Computed values

We ran rSCAN on L12 Pd$_3$Ti and found that its Fermi-surface average of v$_F$ is 2.668 10⁵ m/s, its Hill-averaged shear modulus G$_H$ is 95.13 GPa, its Hill-averaged Young's modulus is 246.4 GPa, its elastic constant C$_{11}$ is 290.5 GPa, its elastic constant C$_{12}$ is 155.7 GPa and its elastic constant C$_{44}$ is 119.8 GPa.
We ran WC on In2AsSb (space group Pmm2) (remark: doubtful) and found that its Fermi-surface average of v$_F$ is 10.07 10⁵ m/s.
We ran PBE on NiAs-type MoN (space group P63/mmc) (remark: doubtful) and found that its Fermi-surface average of v$_F$ is 3.587 10⁵ m/s.
We ran PBEsol on ordered PtSb$_{0.5}$As$_{0.5}$ (space group P$\bar{6}$m2, hexagonal) and found that its Fermi-surface average of v$_F$ is 6.883 10⁵ m/s.
When BiSn (space group Fm$\bar{3}$m, cubic) is calculated with optB86b-vdW (remark: doubtful), the Fermi-surface average of v$_F$ is 12.85 10⁵ m/s.
We ran PBEsol on LaAlGe (space group P-6m2) (on the lattice of LaGaGe) and found that its Fermi-surface average of v$_F$ is 3.716 10⁵ m/s.
We ran PBE on BiHg$_3$ (space group Fm$\bar{3}$m, cubic) and found that its Fermi-surface average of v$_F$ is 7.517 10⁵ m/s, its elastic constant C$_{11}$ is 33.76 GPa, its elastic constant C$_{12}$ is 37.76 GPa and its elastic constant C$_{44}$ is -8.20 GPa.
When ordered Sn$_{0.5}$Ge$_{0.5}$ (space group P6$_3$/mmc, hexagonal) is calculated with LDA (remark: doubtful), the Fermi-surface average of v$_F$ is 10.30 10⁵ m/s.
When Li$_2$Zn (space group P6/mmm, hexagonal) is calculated with WC (remark: doubtful), the Fermi-surface average of v$_F$ is 6.945 10⁵ m/s.
When ordered Ta$_{0.5}$Nb$_{0.5}$P (space group R$\bar{3}$m, rhombohedral) is calculated with LDA (remark: doubtful), the Fermi-surface average of v$_F$ is 5.782 10⁵ m/s.
We ran PBE on PbSiGe2 (space group P3m1) (+3.6% shear strain between [11-20] and [1-100]) and found that its Fermi-surface average of v$_F$ is 3.736 10⁵ m/s, its strain energy is 3.014 meV per atom and its shear stress is 0.992 GPa.
When Au$_3$Cu (space group Pm$\bar{3}$m, cubic) is calculated with WC, the Fermi-surface average of v$_F$ is 9.340 10⁵ m/s.
When AuSn$_2$ (space group Fm$\bar{3}$m, cubic) is calculated with PBEsol (remark: doubtful), the Fermi-surface average of v$_F$ is 9.601 10⁵ m/s.
When AgIn (space group P3m1, trigonal) is calculated with SCAN, the Fermi-surface average of v$_F$ is 9.868 10⁵ m/s.
We ran PBE on ordered AgCd$_{0.5}$Mg$_{0.5}$ (space group Pmm2, orthorhombic) (at the lattice parameters of Ag$_2$CdTl) (remark: doubtful) and found that its Fermi-surface average of v$_F$ is 9.726 10⁵ m/s.
When ordered MnSe$_{0.5}$Te$_{0.5}$ (space group P$\bar{6}$m2, hexagonal) (uniaxial strain ∥ [0001]: -3.6%, transverse dimensions constant) is calculated with PBEsol, the Fermi-surface average of v$_F$ is 3.016 10⁵ m/s, the maximum local spin moment is 3.530 μB, the strain energy is 8.961 meV per atom and the uniaxial stress (+ tensile, − compressive) is -3.399 GPa.
We ran r2SCAN on half-Heusler CoNbSb (space group F$\bar{4}$3m, cubic) (+2.4% biaxial strain in (001), no Poisson relaxation) and found that its Fermi-surface average of v$_F$ is 2.074 10⁵ m/s, its strain energy is 22.60 meV per atom and its half-trace of the in-plane stress tensor (compression negative) is 8.298 GPa.
When LuTl$_3$ (space group Pm$\bar{3}$m, cubic) is calculated with PBE+D4, the Fermi-surface average of v$_F$ is 6.904 10⁵ m/s.
When β′-CuZn is calculated with PBEsol (remark: doubtful), the Fermi-surface average of v$_F$ is 13.48 10⁵ m/s.
We ran LDA on PSn (space group P6$_3$/mmc, hexagonal) (NiAs-type starting geometry) and found that its Fermi-surface average of v$_F$ is 10.41 10⁵ m/s.
We ran PBEsol on InBNSb (space group P3m1) and found that its Fermi-surface average of v$_F$ is 4.228 10⁵ m/s.
When Pd$_3$Sn (space group P$\bar{6}$m2, hexagonal) (+2.4% biaxial strain in (0001), no Poisson relaxation) is calculated with LDA, the Fermi-surface average of v$_F$ is 3.829 10⁵ m/s, the strain energy is 15.41 meV per atom and the half-trace of the in-plane stress tensor (compression negative) is 6.055 GPa.
We ran LDA on La$_2$ScV (space group Pmm2, orthorhombic) (at the lattice parameters of La$_2$ScNb) (remark: doubtful) and found that its Fermi-surface average of v$_F$ is 1.756 10⁵ m/s.
We ran PBE+SOC on CdSb$_2$Si (space group P4/mmm, tetragonal) (remark: doubtful) and found that its Fermi-surface average of v$_F$ is 9.052 10⁵ m/s.
When Ag$_2$Hg (space group P6/mmm, hexagonal) (at the lattice parameters of Ag$_2$Bi) is calculated with r2SCAN (remark: doubtful), the Fermi-surface average of v$_F$ is 10.53 10⁵ m/s.
We ran r2SCAN on CuIn (space group P4/mmm, tetragonal) (relaxed from Cmmm) (remark: doubtful) and found that its Fermi-surface average of v$_F$ is 12.06 10⁵ m/s.
When Cd$_3$Na (space group Pm$\bar{3}$m, cubic) is calculated with PBEsol (remark: doubtful), the Fermi-surface average of v$_F$ is 11.55 10⁵ m/s.
When ordered In$_{0.75}$Ga$_{0.25}$ (space group Cmmm, orthorhombic) (at a pressure of 3 GPa) is calculated with PBE (remark: doubtful), the Fermi-surface average of v$_F$ is 10.62 10⁵ m/s.
We ran PW91 on MnTe (space group P6$_3$/mmc, hexagonal) and found that its Fermi-surface average of v$_F$ is 3.288 10⁵ m/s and its maximum local spin moment is 3.814 μB. As measured, MnTe (P63/mmc) has an ordered moment of 5 μB (NiAs type, for Mn).
We ran PBEsol on Cu3Sn (space group P-6m2) (remark: doubtful) and found that its Fermi-surface average of v$_F$ is 8.042 10⁵ m/s.
When AgAlCo (space group I4mm, tetragonal) ([001] axis strained uniaxially by -0.8%) is calculated with RPBE, the Fermi-surface average of v$_F$ is 4.340 10⁵ m/s.
We ran revPBE on L12 Ag$_3$Au (space group Pm$\bar{3}$m, cubic) (remark: doubtful) and found that its Fermi-surface average of v$_F$ is 10.80 10⁵ m/s.